Task: estimate the PBEsol result for Mn3Si in Fm-3m (remark: doubtful).
Answer: net magnetic moment μ 0.27 μB per atom

Q: What does MACE-MPA-0 (machine-learned potential) give for a neutral Sn vacancy in CdSnO3 in C2/m (30-atom cell, from the pure elements)?
A: The formation energy E_f is 9.65 eV.

When the (10-10) surface of SiO2 (P3221) is measured, the surface energy is 1 J/m² (quartz, single crystal, (10-10) face).
Task: estimate the PBE+D3(BJ) result for the (10-10) surface of α-quartz SiO2 in P3221 (7.1 Å film) (remark: doubtful: it includes the strain energy of another functional's geometry).
Answer: γ_surf 2.63 J/m2

Task: estimate the PBEsol result for a (112̄0) slab of ordered Ga₀.₂₅Al₀.₇₅Sb in #160 (10.9 Å film).
Answer: average distance from each atom to its closest neighbor 2.651 angstrom, z_max − z_min of the slab's atomic positions 9.262 angstrom and smallest interatomic separation 2.621 angstrom